Calculated properties

LaRhSb₂ (C2/m), palladium-for-rhodium substitution (Pd(Rh)), 1 in 8 | SevenNet-l3i5 (machine-learned potential) | substitution energy 0.02 eV
SrTlSCl (R3m), selenium-for-sulfur substitution (Se(S)), 1 in 7 | GGA-PBEsol | computed max. energy gap near EF 2.517 eV | computed HOMO-LUMO energy gap ΔEHL 2.517 eV
In₇PAsSb₅ (P1), selenium-for-antimony substitution (Se(Sb)) (site 4 of 5), 1 in 10 | SOGGA (remark: doubtful: it includes the strain energy of another functional's geometry) | substitution energy -0.36 eV
Sc4MoAl3 (I4/mmm), neutral Sc-on-Al antisite (8-fold site), 32-atom cell, from the pure elements | HSE06 hybrid DFT (remark: doubtful: it includes the strain energy of another functional's geometry) | formation enthalpy 1.91 eV
LaFe₂Si (R3m) | GGA-PBEsol | N(E) within ~0.2 eV of EF 0.901 states/eV per atom | Fermi velocity averaged over the Fermi surface 2.417 10⁵ m/s | spin polarisation in the vicinity of the Fermi level 8.28 % | G_VRH 52.63 GPa | Young's modulus E in the Hill approximation 136.1 GPa | C11 212.1 GPa
Ti₂AlC MAX phase (P6₃/mmc) | HSE06 hybrid DFT | N(E) within ~0.4 eV of EF 0.264 states/eV per atom
VW2CN2 (P-6m2), (11-20) surface, 8.5 Å film | optB88-vdW | N(E) within ~0.2 eV of EF 0.446 states/eV per atom
LaY₄Ag (P4/mmm), (101) surface plane, 10.4 Å film | rev-vdW-DF2 | E_vac − EF 3.19 eV
TiNb₅C₂As₂ (Amm2) | PET-MAD-S 1.6 (machine-learned potential) | bulk modulus B 176 GPa
TiAuZnGa (Pmmm), neutral gallium-on-gold antisite (Ga(Au)), 32-atom cell | BEEF-vdW | N(E) within ~0.4 eV of EF 0.586 states/eV per atom
Ba₂SrRuO₆ (R3̄), fluorine-for-oxygen substitution (F(O)), 1 in 18 | GGA-PBEsol (remark: not the ground state) | N(E) within ~0.4 eV of EF 0.364 states/eV per atom | spin polarisation in the vicinity of the Fermi level 80.16 % | total spin magnetic moment of the cell 6.998 Bohr magnetons | max. atomic spin moment ms 1.271 Bohr magnetons
MnN₂Cl₂ (C2/m) | r²SCAN+rVV10 (remark: not the ground state) | max. atomic spin moment ms 4.573 Bohr magnetons